Calculated properties

NiY₂Ge₄ (Amm2) | r2SCAN | elastic stiffness constant C44 58.4 GPa | elastic stiffness constant C55 65.1 GPa | elastic stiffness constant C66 57.4 GPa
TiInF₄ (C2/c) | r²SCAN+U | elastic stiffness constant C11 62.8 GPa | elastic stiffness constant C12 16.7 GPa | elastic stiffness constant C13 23.7 GPa | elastic stiffness constant C22 50.9 GPa | elastic stiffness constant C23 25.8 GPa | elastic stiffness constant C33 45.8 GPa
hexagonal Co₃N | r2SCAN | elastic stiffness constant C11 322 GPa | elastic stiffness constant C12 127 GPa | elastic stiffness constant C13 153 GPa | elastic stiffness constant C33 319 GPa | elastic stiffness constant C44 103 GPa
Sc₅As₄Se (I4/m) | r2SCAN | elastic stiffness constant C16 16.3 GPa
SrC₂O₄·H₂O (P-1) | r2SCAN | elastic stiffness constant C44 6.4 GPa | elastic stiffness constant C55 16.1 GPa | elastic stiffness constant C66 37.7 GPa | elastic stiffness constant C14 1.7 GPa | elastic stiffness constant C15 10.9 GPa | elastic stiffness constant C16 18.8 GPa
Y₂AsS (R-3m) | r2SCAN | elastic stiffness constant C11 163 GPa | elastic stiffness constant C12 43.9 GPa | elastic stiffness constant C13 59.3 GPa | elastic stiffness constant C33 142 GPa | elastic stiffness constant C44 75.6 GPa | elastic stiffness constant C14 21.8 GPa
RhNiV₆ (Pm-3) | r2SCAN | elastic stiffness constant C11 406 GPa | elastic stiffness constant C12 132 GPa | elastic stiffness constant C44 88.2 GPa
GeTe₂ (C2/c) | r²SCAN+rVV10 (remark: elastically unstable) | elastic stiffness constant C11 30.8 GPa | elastic stiffness constant C12 7.3 GPa | elastic stiffness constant C13 19.8 GPa | elastic stiffness constant C22 18.1 GPa | elastic stiffness constant C23 3.6 GPa | elastic stiffness constant C33 25.6 GPa